Simulation summary

monoclinic hafnia (space group P21/c), fluorine–vacancy complex (F(O)–Vac(O)), O sites: CN = 4 to Hf, d_avg = 2.20 Å, and CN = 3 to Hf, d_avg = 2.08 Å, M = 0 μB (q = +1), 1 μB (q = 0)
functional: r2SCAN meta-GGA
mass-weighted displacement ΔQ between the charge states (+1/0): 2.35 amu^½ Å
largest displacement of an atom between the charge states (+1/0): 0.12 Å

diamond cubic Si (space group Fd-3m), Bi on Si's site next to Zn on Si's site, net spin 1 μB at charge 0 and 0 μB at charge -1
functional: HSE06 hybrid DFT
mass-weighted displacement ΔQ between the charge states (0/-1): 1.33 amu^½ Å
largest displacement of an atom between the charge states (0/-1): 0.08 Å

β-silicon nitride, native silicon interstitial, spin state with total moment 0 μB for defect charge 0 and 1 μB for defect charge -1
functional: HSE06 hybrid DFT
remark: the spin is unsure
mass-weighted displacement ΔQ between the charge states (0/-1): 3.98 amu^½ Å
largest displacement of an atom between the charge states (0/-1): 0.65 Å